diamond cubic Si [Fd-3m], Zn on Si's site next to Zn on Si's site, charge -1, spin 1/2, about C2h symmetry, nucleus: Si with 3 Si at 2.33 to 2.36 Å and 1 Zn at 2.38 Å, with the most spin, mean of 4 alike by r2SCAN on HSE06 geometries (remark: probably depends on the cell's size) -> atomic spin population (Voronoi partitioning) 0.082 electrons